Computed values

We ran PBEsol on rescaled r2SCAN geometries on cleavage fracture on a (0001) plane decorated with Ni_Ru substitutional defects in hexagonal Ru (P6$_3$/mmc) (Γ_Ni = 3.95 nm⁻² (1 per 4 primitive 2D cells), cell charge q = 0, cleaved between atomic planes spaced by 2.13 Å) (remark: the same calculation in r2SCAN missed its lab check) and found that its E$_{seg}$ per Ni atom (bulk → relaxed cleavage surface, negative values weaken cohesion) is -0.57 eV and its change in relaxed work of separation ΔW$_{sep}$/W$_{sep}$,0 relative to the pure crystal is -6.0 %.